Simulation summary

Within HSE12, the monoclinic MnCu$_2$Zn$_6$ (010) surface (space group No. 12) (film 5.7 angstroms in thickness) (remark: not the ground state; doubtful: it includes the strain energy of another functional's geometry) is found to have a surface energy γ of 1.1 J m⁻².
Within DFT-PBEsol, tetragonal Cs$_2$SbOF$_5$ (space group No. 107) is found to have a bulk modulus B of 14 GPa.
Within SCAN+rVV10, a neutral H vacancy in Rb2MgFeH6 (space group P-3m1) (60-atom cell, from the pure elements) (remark: doubtful: it includes the strain energy of another functional's geometry) is found to have a defect formation energy of 1.8 eV.
the monoclinic Al$_5$As$_3$Sb$_2$ (010) surface (space group No. 8) (film 6.2 angstroms in thickness) was studied in DFT-PBEsol, where its ionisation energy equals 5.2 eV.
Within DFT-PBEsol, a copper substitutional on gold in tetragonal Sr$_2$Au$_2$Bi (space group No. 127) (1/12 substitution) is found to have a substitutional energy of 1.1 eV.
A germanium substitutional on aluminum (site 3 of 5) in tetragonal ZnGa$_3$Al$_{12}$ (space group No. 123) (1/24 substitution) was studied in hybrid DFT (HSE06), where its density of states within about 0.4 eV of the Fermi energy equals 0.319 states/eV per atom.
A (010)-oriented film of SrNiF$_4$ (≈7-Å-thick layer with the outermost F substituted by Cl, indices in the ordered crystal's lattice basis) was studied in DFT-PBEsol, where its net magnetization equals 0.3 μ_B/atom.
Within SCAN+rVV10, an indium substitutional on zinc in tetragonal Nb$_3$Ir$_4$Zn (space group No. 123) (1/4 substitution) is found to have a density of states within about 0.4 eV of the Fermi energy of 0.734 states/eV per atom.
YMn2Si (space group R3m) was studied in hybrid DFT (HSE06), where its density of states within about 0.2 eV of the Fermi energy equals 0.499 states/eV per atom and its Fermi velocity averaged over the Fermi surface equals 3.205 10⁵ m/s.
tetragonal Ti$_5$In$_2$Sn (space group No. 139) was studied in DFT (r2SCAN), where its V/N equals 18 A^3/atom.
Within DFT (r2SCAN), a neutral aluminum vacancy (site 2 of 2) in monoclinic Ga$_4$Al$_2$N$_3$P$_3$ (space group No. 3) (supercell size: 24 atoms) (remark: doubtful) is found to have a total spin moment per cell of 0.258 μ_B and a maximum atom-resolved spin moment of 0.037 μ_B.
Within hybrid DFT (HSE06), the monoclinic FePd$_3$Au (001) surface (space group No. 15) (film 4.5 angstroms in thickness) is found to have a density of states within about 0.2 eV of the Fermi energy of 0.154 states/eV per atom, an electron spin polarization in an energy window around E$_F$ of -2.03 % and a maximum atom-resolved spin moment of 3.645 μ_B.
A phosphorus substitutional on tellurium in tetragonal Cu$_2$NiZnTe$_4$ (space group No. 121) (1/16 substitution) was studied in DFT-PBEsol, where its density of states within about 0.4 eV of the Fermi energy equals 0.674 states/eV per atom.
Within rMS-RPBEl, tetragonal La$_2$FeAlC (space group No. 123) (remark: doubtful) is found to have a V/N of 22 A^3/atom.
Within DFT (r2SCAN), cubic K$_4$I$_3$Cl (space group No. 221) is found to have an electron effective mass of 0.37 mₑ.
tetragonal BaLaTi$_2$O$_5$ (space group No. 123) was studied in MGGAC, where its density of states within about 0.4 eV of the Fermi energy equals 0.343 states/eV per atom.